Calculated properties

Calculations on ZrCl4 adsorbed on the clean Cu(111) surface (molecular adsorption, coverage 1.14 nm⁻²) with rev-vdW-DF2 yield a shortest bond from adsorbate Zr to surface Cu of 2.46 Å.